Calculated properties

At the DFT-PBEsol level, Rh7Ni5 (space group Pmm2) shows an E_form of 0.06 eV atom⁻¹.

At the EAM (force field) level, Ti6Co5Ni (space group Immm) shows a wavenumber of the lowest-lying optical phonon at the Brillouin zone centre (negative if imaginary) of 25.85 1/cm.

At the TASK level, R-niobium(V) oxide (biaxial ε_∥ = -1%, (010) plane) shows a calculated smallest valence-to-conduction band gap at the same k-point of 3.956 eV. Measurements on unstrained Nb2O5 (orthorhombic, Pbam) find a band gap of 3.5 eV.

According to rev-vdW-DF2, copper metasilicate (space group Pmma) (remark: not the ground state) has a maximum local spin moment of 0.634 μ_B.